{"formula": "Ga3N2As", "sg": "P6_3mc, #186", "case": "magnesium-for-gallium substitution (Mg_Ga) (next to 4 N), substituted fraction x = 1/24", "xc": "N12", "remark": "doubtful: it includes the strain energy of another functional's geometry", "substitutional energy [eV]": -1.62}
{"formula": "In7Te10", "sg": "R32, #155", "case": "copper-for-indium substitution (Cu_In) (site 3 of 3), substituted fraction x = 1/14", "xc": "r2SCAN+rVV10+SOC", "remark": "doubtful: it includes the strain energy of another functional's geometry", "substitutional energy [eV]": 1.44}
{"formula": "HgZn3S4", "sg": "P-43m, #215", "case": "silver-for-mercury substitution (Ag_Hg), substituted fraction x = 1/4", "xc": "GGA-PBEsol", "substitutional energy [eV]": 0.91}
{"formula": "MgPb3Sn2S6", "sg": "P3m1, #156", "case": "silver-for-lead substitution (Ag_Pb) (site 1 of 3), substituted fraction x = 1/9", "xc": "rev-vdW-DF2", "remark": "doubtful: it includes the strain energy of another functional's geometry", "substitutional energy [eV]": 1.33}
{"formula": "LaCO", "sg": "C2/m, #12", "case": "phosphorus-for-carbon substitution (P_C), substituted fraction x = 1/8", "xc": "r2SCAN+D3(BJ)-ATM", "substitutional energy [eV]": 1.29}
{"formula": "Ti4In2C", "sg": "I4_1/amd, #141", "case": "molybdenum-for-titanium substitution (Mo_Ti) (13-fold site), substituted fraction x = 1/16", "xc": "HSE06 hybrid DFT", "substitutional energy [eV]": 0.87}
{"formula": "stannite-type Cu2HgSnSe4", "case": "palladium-for-tin substitution (Pd_Sn), substituted fraction x = 1/5", "xc": "r2SCAN meta-GGA", "substitutional energy [eV]": 1.29}
{"formula": "PbCdSn2Se4", "sg": "P2/m, #10", "case": "bromine-for-selenium substitution (Br_Se) (next to 1 Cd, 2 Pb and 3 Sn), substituted fraction x = 1/16", "xc": "vdW-DF2", "remark": "doubtful: it includes the strain energy of another functional's geometry", "substitutional energy [eV]": -0.85}
{"formula": "In5Te2Se2S", "sg": "R3m, #160", "case": "phosphorus-for-sulfur substitution (P_S), substituted fraction x = 1/4", "xc": "r2SCAN meta-GGA", "substitutional energy [eV]": 0.57}
{"formula": "UCrC2", "sg": "Pnma, #62", "case": "silicon-for-carbon substitution (Si_C) (6-fold site), substituted fraction x = 1/16", "xc": "r2SCAN+rVV10", "substitutional energy [eV]": 2.37}
{"formula": "Sr2AuIn3", "sg": "Cm, #8", "case": "thallium-for-indium substitution (Tl_In) (site 3 of 3), substituted fraction x = 1/12", "xc": "mBEEF", "remark": "doubtful: it includes the strain energy of another functional's geometry", "substitutional energy [eV]": 0.23}
{"formula": "AgPS", "sg": "Pnma, #62", "case": "tellurium-for-sulfur substitution (Te_S), substituted fraction x = 1/8", "xc": "SevenNet-0 (machine-learned potential)", "substitutional energy [eV]": 0.20}
{"formula": "Li2Sb", "sg": "P-62c", "case": "Ge substituting for Sb (11-fold site), 1 in 12", "xc": "DFT-LDA", "remark": "doubtful: it includes the strain energy of another functional's geometry", "substitutional energy [eV]": 1.22}
{"formula": "TiTaC2", "sg": "I4_1/amd, #141", "case": "silicon-for-carbon substitution (Si_C), substituted fraction x = 1/16", "xc": "GGA-PBEsol", "substitutional energy [eV]": 3.59}
{"formula": "RuNbO4", "sg": "P-42_1m, #113", "case": "fluorine-for-oxygen substitution (F_O) (next to 1 Nb and 2 Ru), substituted fraction x = 1/16", "xc": "GGA-PBEsol", "substitutional energy [eV]": 0.23}
{"formula": "akimotoite (magnesium metasilicate)", "case": "iron-for-silicon substitution (Fe_Si), substituted fraction x = 1/14", "xc": "r2SCAN meta-GGA", "remark": "doubtful", "substitutional energy [eV]": 5.19}
{"formula": "In3GaAl3P7", "sg": "R3m, #160", "case": "mercury-for-indium substitution (Hg_In) (site 1 of 3), substituted fraction x = 1/9", "xc": "r2SCAN+SOC", "remark": "doubtful: it includes the strain energy of another functional's geometry", "substitutional energy [eV]": 1.54}
{"formula": "Cu2CdGeS3Te", "sg": "Cm, #8", "case": "chlorine-for-sulfur substitution (Cl_S) (site 1 of 2), substituted fraction x = 1/12", "xc": "vdW-DF2", "remark": "doubtful: it includes the strain energy of another functional's geometry", "substitutional energy [eV]": -0.30}
{"formula": "Ti4CoCu3", "sg": "P4mm, #99", "case": "magnesium-for-titanium substitution (Mg_Ti) (site 1 of 3), substituted fraction x = 1/16", "xc": "GGA-PBEsol", "substitutional energy [eV]": 1.46}
{"formula": "Hf2Zr2S3Se5", "sg": "P1", "case": "Br substituting for Se (site 4 of 5), 1 in 10", "xc": "MACE-MPA-0+D3(BJ) (machine-learned potential)", "substitutional energy [eV]": -0.65}
{"formula": "W3Cr", "sg": "Fm-3m, #225", "case": "vanadium-for-chromium substitution, substituted fraction x = 1/8", "xc": "r2SCAN meta-GGA", "remark": "doubtful", "substitutional energy [eV]": -1.00}
{"formula": "rock-salt cadmium(II) sulfide", "sg": "Fm-3m, #225", "case": "selenium-for-cadmium substitution (Se_Cd), substituted fraction x = 1/27", "xc": "r2SCAN+rVV10", "substitutional energy [eV]": 2.78}
{"formula": "V2MoSe6", "sg": "P-1, #2", "case": "tungsten-for-molybdenum substitution (W_Mo), substituted fraction x = 1/4", "xc": "rev-vdW-DF2", "remark": "doubtful: it includes the strain energy of another functional's geometry", "substitutional energy [eV]": 0.41}
{"formula": "Cr2B", "sg": "I4/mcm", "case": "F substituting for B, 1 in 8", "xc": "PET-MAD-S 1.6 (machine-learned potential)", "substitutional energy [eV]": 2.17}